Computed values

Formula; Space group; Theory; Width of hyperbolic range [eV]; Mean interband ε2 from 800 to 2500 nm
LaGaAl2; Cmcm; r²SCAN; 0.00; 37
ZrNi4Al8; I4/mmm, no. 139; r²SCAN; 0.00; 39
Mg2Ag3Zn; Cmmm, no. 65; r²SCAN; 0.00; 36
Ca2Ni3Ga; P63/mmc, no. 194; r²SCAN; 0.00; 40